Within hybrid DFT (HSE06), a v_Ge⁰ center in ZrTiGe2Te2 (P4mm) (24-atom cell, from the pure elements) (remark: doubtful: it includes the strain energy of another functional's geometry) is found to have an E_form of 1.69 eV.

A v_Ge⁰ center in Zr3Ti3Ge2Si (P31m) (27-atom cell, from the pure elements) was studied in r2SCAN+D3(BJ)-ATM, where its E_form equals 4.48 eV.

An Y_Ge⁰ center (site 1 of 2) in Y8Ge5Te (I-4) (28-atom cell, from the pure elements) was studied in hybrid DFT (HSE06) (remark: doubtful: it includes the strain energy of another functional's geometry), where its E_form equals 4.91 eV.

A v_In⁰ center (site 4 of 5) in In5GaAs6 (P3m1) (36-atom cell, from the pure elements) was studied in PET-OMAD-S (machine-learned potential), where its E_form equals 3.03 eV.

Within hybrid DFT (HSE06), an Al_Hf⁰ center in Hf2Ga2Al (Fdd2) (30-atom cell, from the pure elements) (remark: doubtful: it includes the strain energy of another functional's geometry) is found to have an E_form of 2.31 eV.

A neutral Si vacancy in Ta2VC2Si (I4mm) (30-atom cell, from the pure elements) was studied in DFT-PBEsol, where its E_form equals 1.70 eV.

Within hybrid DFT (HSE06), a v_Pt⁰ center (14-fold site) in Pt3NiAl4 (P4/mmm) (32-atom cell, from the pure elements) (remark: doubtful: it includes the strain energy of another functional's geometry) is found to have an E_form of 1.35 eV.

Within DFT-PBEsol, a Cu_Al⁰ center (next to 10 Al, 1 Cu and 1 Mo) in MoCuAl10 (P-1) (36-atom cell, from the pure elements) is found to have an E_form of -0.42 eV.

A Ni_Al⁰ center (12-fold site) in Ti6Ni7Al16 (Fm-3m) (29-atom cell, from the pure elements) was studied in r2SCAN+rVV10 (remark: doubtful: it includes the strain energy of another functional's geometry), where its E_form equals 0.45 eV.

A N_i⁰ center in Ba4SrIn6 (P-6m2) (33-atom cell, from the pure elements) was studied in rMS-RPBEl (remark: doubtful: it includes the strain energy of another functional's geometry), where its E_form equals -0.20 eV.

Within r2SCAN+rVV10, a Nb_Zr⁰ center (site 4 of 4) in Zr4TiNbN6 (P3m1) (48-atom cell, from the pure elements) (remark: doubtful: it includes the strain energy of another functional's geometry) is found to have an E_form of 1.42 eV.

A Mo_Ti⁰ center in TiTaMo2 (P4mm) (32-atom cell, from the pure elements) was studied in DFT (r2SCAN), where its E_form equals -0.39 eV.

Within DFT (r2SCAN), a neutral Sb-on-In antisite (next to 1 As, 2 P and 1 Sb) in In8P6AsSb (Amm2) (32-atom cell, from the pure elements) is found to have an E_form of 2.24 eV.

Within DFT-PBEsol, a neutral Te-on-Zn antisite (next to 4 Te) in Zn2SeTe (Pmm2) (24-atom cell, from the pure elements) is found to have an E_form of 2.82 eV.

A v_Ti⁰ center (site 1 of 2) in Ti6C5F (C2/m) (36-atom cell, from the pure elements) was studied in DFT (r2SCAN), where its E_form equals 6.24 eV.

Within hybrid DFT (HSE06), a Se_i⁰ center in Li4SSe (P4/mmm) (48-atom cell, from the pure elements) (remark: doubtful: it includes the strain energy of another functional's geometry) is found to have an E_form of 1.79 eV.